We ran r²SCAN on SrPt<sub>2</sub>SnSb (space group No. 11) and found that its ⟨V<sub>Bader</sub>⟩(Sr) is 19.0 Å3, its ⟨V<sub>Bader</sub>⟩(Pt) is 26.1 Å3, its ⟨V<sub>Bader</sub>⟩(Sn) is 21.4 Å3 and its ⟨V<sub>Bader</sub>⟩(Sb) is 23.0 Å3. We ran r²SCAN on Sc2CoGaC (space group P4/mmm) and found that its ⟨V<sub>Bader</sub>⟩(Sc) is 10.8 Å3, its ⟨V<sub>Bader</sub>⟩(Co) is 15.3 Å3, its ⟨V<sub>Bader</sub>⟩(Ga) is 26.1 Å3 and its ⟨V<sub>Bader</sub>⟩(C) is 13.0 Å3.